DFT results

Crystal, Space group, Case, Theory, Remark, Hole mass (harmonic mean over directions) [m_e]
Si₅Ge₃, P4̄3m, "+2.4% biaxial strain parallel to (111), zero out-of-plane strain", GFN1-xTB (tight binding), doubtful: the gap is so narrow that the bands may be inverted, 0.250